Computed values

At the HSE06-D3//r²SCAN+rVV10 level, hydroxylated monoclinic HfO2(-111) with 2.3 terminal OH, 2.3 bridging OH and 2.3 H2O per nm², with HBr adsorbed (molecular adsorption, coverage 0.76 nm⁻²) (remark: not checked against measurements; at best metastable, as a reacted form is lower in r2SCAN+rVV10) shows an adsorption energy, negative when adsorption is favourable of -0.46 eV.

According to RPBE//rev-vdW-DF2, O2 adsorbed on Ni(111) (remark: the same calculation in rev-vdW-DF2 missed its lab check) has a surface binding energy of the adsorbate, E_b (negative if bound) of -0.91 eV and an E_form using H2O gas and H2 gas as references of 3.82 eV.

At the r²SCAN+rVV10 level, Si(OEt)4 adsorbed on bare α-Al2O3(0001) (molecular adsorption, coverage 0.73 nm⁻²) (remark: not checked against measurements) shows an adsorption energy, negative when adsorption is favourable of -2.50 eV.

At the RPBE//rev-vdW-DF2 level, the CHCCCH/Mo(321) adsorption system (remark: the same calculation in rev-vdW-DF2 missed its lab check) shows a surface binding energy of the adsorbate, E_b (negative if bound) of -4.49 eV and an E_form using CH4 gas and H2 gas as references of 4.53 eV.

According to optB88-vdW//rev-vdW-DF2, HF adsorbed on Mo/N-terminated β-Mo2N(001) (remark: the same calculation in rev-vdW-DF2 missed its lab check) has a surface binding energy of the adsorbate, E_b (negative if bound) of -0.50 eV.

At the rev-vdW-DF2 level, SiH2(NMe2)2 adsorbed on bare Co(0001) (molecular adsorption, coverage 1.19 nm⁻²) (remark: the same calculation in r2SCAN+rVV10 missed its lab check; at best metastable, as a reacted form is lower in r2SCAN+rVV10) shows an adsorption energy, negative when adsorption is favourable of -2.58 eV.

According to RPBE-D3//r²SCAN+rVV10, atomic F adsorbed on Si(111), with one CH3 on each top Si atom (0.87/nm² coverage) (remark: not checked against measurements; a bond of the surface opens) has an adsorption energy, negative when adsorption is favourable of -2.69 eV and an adsorption energy referenced to half a gas-phase F2 molecule of -1.71 eV.

At the rev-vdW-DF2 level, GaEt3 adsorbed on bare C54-TiSi2(001) (coverage 0.64 per nm², intact) (remark: not checked against measurements; the thin slab distorts; the surface is metastable, as it has a lower form; at best metastable, as a reacted form is lower in r2SCAN+rVV10) shows an adsorption energy, negative when adsorption is favourable of -1.92 eV.

At the RPBE-D3//r²SCAN+rVV10 level, EtOH adsorbed on Si0.5Ge0.5(100)-(2×1), with one Cl on each dimer atom (molecular adsorption, coverage 0.82 nm⁻²) (remark: not checked against measurements; one random arrangement of the alloy) shows an adsorption energy, negative when adsorption is favourable of -0.24 eV.

At the r²SCAN+rVV10//rev-vdW-DF2 level, AlCpI2 adsorbed on Al-terminated Al3Ti(110) (remark: the same calculation in rev-vdW-DF2 missed its lab check; some starts fell apart, so it may be short-lived) shows a surface binding energy of the adsorbate, E_b (negative if bound) of -2.36 eV and an energy of formation from Al(s), CH4(g), HI(g) and H2(g) of 2.09 eV.

According to RPBE-D3//r²SCAN+rVV10, SiI4 adsorbed on the hydroxylated anatase TiO2 (001) surface (4.7 terminal OH nm⁻²) (molecular adsorption, coverage 0.78 nm⁻²) (remark: not checked against measurements; the real surface's reconstruction is left out) has an adsorption energy, negative when adsorption is favourable of -0.74 eV.

At the vdW-DF2 level, adsorbed ReF6 on bare Cu(111) (molecular adsorption, coverage 1.14 nm⁻²) (remark: the same calculation in r2SCAN+rVV10 missed its lab check) shows an adsorption energy, negative when adsorption is favourable of -1.52 eV.